At the r2SCAN, on the structure from r2SCAN+rVV10, of the electrons alone, at long wavelengths level, orthorhombic MgZnSi$_{2}$O$_{6}$ (Pbca) shows a r2SCAN refractive index of 1.706 and a r2SCAN birefringence of 0.018.
According to r2SCAN, on the structure from HSE06, of the electrons alone, at long wavelengths, rhombohedral Cs$_{2}$TiW$_{3}$O$_{12}$ (R-3m) has a r2SCAN refractive index of 2.310 and a r2SCAN birefringence of 0.002.
According to r2SCAN, on the structure from HSE06, of the electrons alone, at long wavelengths, orthorhombic CdAsP (I2$_{1}$2$_{1}$2$_{1}$) has a r2SCAN refractive index of 3.311 and a r2SCAN birefringence of 0.420.
At the r2SCAN, on the structure from r2SCAN, of the electrons alone, at long wavelengths level, monoclinic CdBF$_{4}$ (C2/m) shows a r2SCAN refractive index of 1.556 and a r2SCAN birefringence of 0.119.
According to r2SCAN, on the structure from HSE06, of the electrons alone, at long wavelengths, monoclinic ZrNF (zirconium nitride fluoride) (P2$_{1}$/c) has a r2SCAN refractive index of 2.358 and a r2SCAN birefringence of 0.669.
According to r2SCAN, on the structure from HSE06, of the electrons alone, at long wavelengths, baddeleyite-type scandium oxide fluoride has a r2SCAN refractive index of 1.871 and a r2SCAN birefringence of 0.178.
At the r2SCAN, on the structure from r2SCAN+rVV10, of the electrons alone, at long wavelengths level, monoclinic SbAsO$_{3}$ (C2/c) shows a r2SCAN refractive index of 2.035 and a r2SCAN birefringence of 0.206.
At the r2SCAN, on the structure from HSE06, of the electrons alone, at long wavelengths level, Li2CuAlSb2 (P-4m2) shows a r2SCAN refractive index of 3.858 and a r2SCAN birefringence of 0.098.